Calculated properties

a parallel bilayer of BN in Ab Ab stacking (strain: -2% biaxial, stacking order: bottom → top, anions: uppercase) was studied in HSE06-D3(BJ) on r2SCAN+rVV10 geometries (remark: not checked against measurements; sensitive to the layer spacing, which this method didn't relax), where its energy relative to Ab Bc stacking equals 21.12 meV per unit cell.